Calculated properties

Compound; Symmetry; System; Method; Remark; ΔEf [eV/atom]
Ga3Al3P4Sb2; P3m1; -; PBEsol; -; -0.27
ordered Hf0.5Zr0.5V2; Cm; -; PET-OMAD-S (machine-learned potential); -; 0.04
Sr2Au2TiSe5; C2/m; -; PBEsol; -; -1.07
ZnPtO3; Cmmm; -; TPSS; doubtful: it includes the strain energy of another functional's geometry; -0.80
SrMg2V2O8; R3m; -; r²SCAN+rVV10; doubtful: it includes the strain energy of another functional's geometry; -2.77
PdGa2F5; P4/mmm; -; vdW-DF-cx; doubtful: it includes the strain energy of another functional's geometry; -1.49
BaGd2Se3; C2/m; -; r²SCAN; -; -2.12
Ba2PtPdSn4; Amm2; -; MACE-MPA-0 (machine-learned potential); -; -0.72
IrRhNi4Al6; I4mm; -; PET-OMat-S (machine-learned potential); -; -0.75
Sc4AsTeSeS; P2/m; -; BEEF-vdW; doubtful: it includes the strain energy of another functional's geometry; -1.49
ScMnSn; Pnma; -; PET-OMat-S (machine-learned potential); -; -0.31
ScNi2InN; P4/mmm; -; r²SCAN; -; -0.43
Gd4BiSbS4; P4/mmm; -; r²SCAN; -; -1.51
UO2H2; R-3m; -; r²SCAN; doubtful: it includes the strain energy of another functional's geometry; -1.62
CoNi; P4/nmm; -; optB86b-vdW; -; 0.00
BaLaAlO4; Imma; -; WC; doubtful: it includes the strain energy of another functional's geometry; -2.84
Pd2AlPb3; Fmm2; -; optB88-vdW; doubtful: it includes the strain energy of another functional's geometry; -0.19
InAlB2As4; I-42m; -; WC; doubtful: it includes the strain energy of another functional's geometry; 0.09
BaAg2C2O6; P-3; -; r²SCAN+rVV10; -; -1.51
Cu2As2O2SSe; P4mm; -; HSE06+D3(BJ); doubtful: it includes the strain energy of another functional's geometry; -0.38
V3Fe2; C2/m; -; MACE-MPA-0 (machine-learned potential); -; -0.10
GaAl3BAs5; R3m; ordered, space group R3m, 21% unlike pairs; PET-MAD-S 1.6+D3(BJ) (machine-learned potential); -; -0.34
Cu2CrSe4; Ama2; -; rev-vdW-DF2; -; -0.11
C14H10P4; P-1; -; rVV10; -; 0.03